Within LAK with a full core hole on r2SCAN geometries, an O atom (of a hydroxyl; neighbours Zn at 2.09 Å (which has 4 O), In at 2.18 Å (5 O), In at 2.23 Å (5 O); H at 1.027 Å; 1.03 Å from the defect) at interstitial H (charge +1; as a hydroxyl; nearest metals In at 2.4 Å, In at 2.6 Å, Zn at 2.8 Å, Zn at 2.8 Å and Ga at 2.8 Å) in amorphous InGaZnO4 quenched at 270 K/ps (1 eV broadening, energy scale calibrated to ZnO's measured peak) (remark: such values missed their lab check; a learned potential made the glass) is found to have an onset of the O K-edge absorption (where the cross-section reaches 0.25 Mb) of 532.89 eV, a centroid of the O K-edge absorption (over 528 to 548 eV) of 539.53 eV, a peak energy of the O K-edge absorption (1st of 4 peaks) of 533.8 eV, a peak energy of the O K-edge absorption (2nd of 4 peaks) of 535.0 eV, a peak energy of the O K-edge absorption (3rd of 4 peaks) of 540.5 eV and a peak energy of the O K-edge absorption (4th of 4 peaks) of 546.2 eV.

Within r2SCAN with half a core hole, an O atom (neighbours Ga at 1.87 Å (which has 4 O), Zn at 2.01 Å (4 O), In at 2.09 Å (5 O); 2.37 Å from the defect) at an O vacancy (charge +2; the missing O was bonded to 2 In and 1 Zn; nearest metals Zn at 2.1 Å, In at 2.4 Å, In at 2.4 Å, Zn at 3.0 Å and In at 3.3 Å) in amorphous In-Ga-Zn-O (In:Ga:Zn = 5:1:6) (1 eV broadening, energy scale calibrated to ZnO's measured peak) (remark: such values missed their lab check; a learned potential made the glass; includes a lasting rearrangement of the glass) is found to have an onset of the O K-edge absorption (where the cross-section reaches 0.25 Mb) of 531.42 eV, a centroid of the O K-edge absorption (over 528 to 548 eV) of 538.67 eV, a peak energy of the O K-edge absorption (1st of 3 peaks) of 532.8 eV, a peak energy of the O K-edge absorption (2nd of 3 peaks) of 537.7 eV and a peak energy of the O K-edge absorption (3rd of 3 peaks) of 544.0 eV.

Within LAK with a full core hole on r2SCAN geometries, an O atom (neighbours Zn at 1.86 Å (which has 4 O), Zn at 1.90 Å (4 O), Zn at 1.92 Å (4 O)) in amorphous In-Ga-Zn-O (In:Ga:Zn = 1:3:6) (defect-free, quenched sample 1, 1 eV broadening, energy scale calibrated to ZnO's measured peak) (remark: such values missed their lab check; a learned potential made the glass) is found to have an onset of the O K-edge absorption (where the cross-section reaches 0.25 Mb) of 531.49 eV, a centroid of the O K-edge absorption (over 528 to 548 eV) of 538.34 eV, a peak energy of the O K-edge absorption (1st of 3 peaks) of 534.2 eV, a peak energy of the O K-edge absorption (2nd of 3 peaks) of 536.8 eV and a peak energy of the O K-edge absorption (3rd of 3 peaks) of 542.8 eV.

An O atom (neighbours Zn at 1.94 Å (which has 5 O), In at 2.12 Å (5 O), In at 2.31 Å (6 O), In at 2.33 Å (6 O)) in amorphous In-Ga-Zn-O (In:Ga:Zn = 3:1:2) (defect-free, quenched sample 1, 1 eV broadening, energy scale calibrated to ZnO's measured peak) was studied in r2SCAN with a full core hole (remark: such values missed their lab check; a learned potential made the glass), where its onset of the O K-edge absorption (where the cross-section reaches 0.25 Mb) equals 531.75 eV, its centroid of the O K-edge absorption (over 528 to 548 eV) equals 538.24 eV, its peak energy of the O K-edge absorption (1st of 2 peaks) equals 533.3 eV and its peak energy of the O K-edge absorption (2nd of 2 peaks) equals 536.4 eV.

An O atom (neighbours Ga at 1.91 Å (which has 5 O), Zn at 1.94 Å (4 O), In at 2.07 Å (6 O)) in amorphous In-Ga-Zn-O (In:Ga:Zn = 2:1:2) (defect-free, quenched sample 1, 1 eV broadening, energy scale calibrated to ZnO's measured peak) was studied in r2SCAN with a full core hole (remark: such values missed their lab check; a learned potential made the glass), where its onset of the O K-edge absorption (where the cross-section reaches 0.25 Mb) equals 531.76 eV, its centroid of the O K-edge absorption (over 528 to 548 eV) equals 538.78 eV, its peak energy of the O K-edge absorption (1st of 3 peaks) equals 533.8 eV, its peak energy of the O K-edge absorption (2nd of 3 peaks) equals 537.5 eV and its peak energy of the O K-edge absorption (3rd of 3 peaks) equals 543.5 eV.

Within LAK with a full core hole on r2SCAN geometries, an O atom (neighbours Ga at 1.82 Å (which has 4 O), Zn at 1.92 Å (4 O), In at 2.15 Å (4 O); 2.68 Å from the defect) at an O vacancy (charge +2; the missing O was bonded to 2 Ga and 1 Zn; nearest metals Zn at 2.6 Å, Ga at 3.0 Å, Zn at 3.1 Å, Ga at 3.1 Å and In at 3.1 Å) in amorphous In-Ga-Zn-O (In:Ga:Zn = 1:1:4) (1 eV broadening, energy scale calibrated to ZnO's measured peak) (remark: such values missed their lab check; a learned potential made the glass; includes a lasting rearrangement of the glass) is found to have an onset of the O K-edge absorption (where the cross-section reaches 0.25 Mb) of 531.94 eV, a centroid of the O K-edge absorption (over 528 to 548 eV) of 538.55 eV, a peak energy of the O K-edge absorption (1st of 2 peaks) of 535.4 eV and a peak energy of the O K-edge absorption (2nd of 2 peaks) of 546.4 eV.

An O atom (neighbours Ga at 1.83 Å (which has 4 O), In at 2.10 Å (6 O), In at 2.14 Å (5 O)) in amorphous In-Ga-Zn-O (In:Ga:Zn = 1:2:1) (defect-free, quenched sample 4, 1 eV broadening, energy scale calibrated to ZnO's measured peak) was studied in r2SCAN with a full core hole (remark: such values missed their lab check; a learned potential made the glass), where its onset of the O K-edge absorption (where the cross-section reaches 0.25 Mb) equals 531.94 eV, its centroid of the O K-edge absorption (over 528 to 548 eV) equals 538.62 eV, its peak energy of the O K-edge absorption (1st of 4 peaks) equals 533.3 eV, its peak energy of the O K-edge absorption (2nd of 4 peaks) equals 539.4 eV, its peak energy of the O K-edge absorption (3rd of 4 peaks) equals 543.6 eV and its peak energy of the O K-edge absorption (4th of 4 peaks) equals 546.3 eV.

An O atom (of a hydroxyl; neighbours In at 2.09 Å (which has 5 O), Zn at 2.21 Å (5 O), In at 2.24 Å (6 O); H at 1.005 Å; 1.0 Å from the defect) at interstitial H (charge +1; as a hydroxyl; nearest metals In at 2.5 Å, In at 2.7 Å, In at 2.7 Å, Zn at 2.8 Å and Zn at 2.9 Å) in In-Zn-O in the amorphous phase (In:Zn at. ratio 1:1) (1 eV broadening, energy scale calibrated to ZnO's measured peak) was studied in LAK with a full core hole on r2SCAN geometries (remark: such values missed their lab check; a learned potential made the glass; includes a lasting rearrangement of the glass), where its onset of the O K-edge absorption (where the cross-section reaches 0.25 Mb) equals 533.19 eV, its centroid of the O K-edge absorption (over 528 to 548 eV) equals 539.29 eV and its peak energy of the O K-edge absorption (the only peak) equals 538.6 eV.

An O atom (neighbours Zn at 2.02 Å (which has 4 O), Zn at 2.03 Å (4 O), Zn at 2.08 Å (4 O), In at 2.17 Å (6 O)) in In-Zn-O in the amorphous phase (In:Zn at. ratio 1:3) (defect-free, quenched sample 4, 1 eV broadening, energy scale calibrated to ZnO's measured peak) was studied in r2SCAN with half a core hole (remark: such values missed their lab check; a learned potential made the glass), where its onset of the O K-edge absorption (where the cross-section reaches 0.25 Mb) equals 531.70 eV, its centroid of the O K-edge absorption (over 528 to 548 eV) equals 538.44 eV, its peak energy of the O K-edge absorption (1st of 3 peaks) equals 534.8 eV, its peak energy of the O K-edge absorption (2nd of 3 peaks) equals 538.6 eV and its peak energy of the O K-edge absorption (3rd of 3 peaks) equals 546.1 eV.

An O atom (neighbours Ga at 1.83 Å (which has 4 O), In at 2.15 Å (6 O), In at 2.17 Å (6 O)) in In-Ga-O in the amorphous phase (In:Ga at. ratio 1:1) (defect-free, quenched sample 3, 1 eV broadening, energy scale calibrated to ZnO's measured peak) was studied in LAK with a full core hole on r2SCAN geometries (remark: such values missed their lab check; a learned potential made the glass), where its onset of the O K-edge absorption (where the cross-section reaches 0.25 Mb) equals 531.89 eV, its centroid of the O K-edge absorption (over 528 to 548 eV) equals 538.00 eV and its peak energy of the O K-edge absorption (the only peak) equals 534.1 eV.